Formula	System	Method	Result
gaseous V(NtBu)Br3	-	PBE0-D3(BJ)	d(V-N), centre to ligand 1.582 Å; d(V-Br), centre to ligand 2.299 Å; IAO atomic charge at the V center 1.01 e; Bader charge of the central V atom 1.81 e
gaseous V(NMe2)4⁻	triplet, anion of: tetrakis(dimethylamido)vanadium	ωB97X-D3(BJ)	distance from central V to ligand N 1.966 Å; minimum bond angle θ(N–V–N) 105 deg; max. bond angle N-V-N 119 deg
gaseous V(NH2)⁺	quartet, cation of: amidovanadium	ωB97X-D3(BJ)	V–N separation 1.821 Å
gaseous V(NEtMe)4	name: tetrakis(ethylmethylamido)vanadium	ωB97X-D3(BJ)	distance from central V to ligand N 1.854 Å; minimum bond angle θ(N–V–N) 109 deg; max. bond angle N-V-N 110 deg